crystal, space group, functional, remark, ratio of bulk modulus to shear modulus, P-wave velocity V_P [km/s], transverse acoustic velocity [km/s], mean sound speed [km/s], θ_Debye [K], "κ_L,min [W/mK]"
Na2SrCl4, No. 63, r2SCAN+rVV10, -, 1.93, 4.27, 2.37, 2.64, 271, 0.60
Ru2P, Pnma, r²SCAN, "metallic, and in good metals electrons carry most of the heat", 3.48, 5.99, 2.73, 3.08, 388, 1.1
SrPd(SeO3)2, C2/c, r²SCAN, -, 2.67, 3.97, 1.98, 2.22, 263, 0.70
ZrPd2Zn, No. 225, r²SCAN, "metallic, and in good metals electrons carry most of the heat", 6.17, 4.48, 1.64, 1.86, 218, 0.67
CaMg6Ag4, No. 187, r²SCAN, "metallic, and in good metals electrons carry most of the heat", 3.18, 4.12, 1.94, 2.18, 233, 0.57
YSc2Zn6, No. 191, r²SCAN, "metallic, and in good metals electrons carry most of the heat", 1.53, 5.09, 3.01, 3.33, 378, 0.90
Ba2GaGeN, P21/m, r2SCAN+rVV10, -, 1.78, 3.87, 2.19, 2.44, 243, 0.52
BaAuSbSe3, No. 11, r2SCAN+rVV10, -, 2.02, 3.08, 1.68, 1.88, 185, 0.39